DFT results

zinc-blende GaSb, substitutional hydrogen impurity at the antimony site / HSE06 / nearest-neighbor H-Ga distance (charge state +2): 1.60 Å / H off-site displacement, q = +2: 0.92 Å / nearest-neighbor H-Ga distance (charge state 0): 1.60 Å / H off-site displacement, q = 0: 1.00 Å / nearest-neighbor H-Ga distance (charge state -2): 1.66 Å / H off-site displacement, q = -2: 1.26 Å
wurtzite GaN, substitutional hydrogen impurity at the nitrogen site / HSE06 / nearest-neighbor H-Ga distance (charge state +2): 2.05 Å / H off-site displacement, q = +2: 0.08 Å / nearest-neighbor H-Ga distance (charge state 0): 1.64 Å / H off-site displacement, q = 0: 1.19 Å
zinc-blende GaAs (space group F-43m), H on As's site / DD-RSH-CAM / nearest-neighbor H-Ga distance (charge state +2): 1.64 Å / H off-site displacement, q = +2: 0.69 Å / nearest-neighbor H-Ga distance (charge state 0): 1.59 Å / H off-site displacement, q = 0: 0.92 Å / nearest-neighbor H-Ga distance (charge state -2): 1.62 Å / H off-site displacement, q = -2: 1.10 Å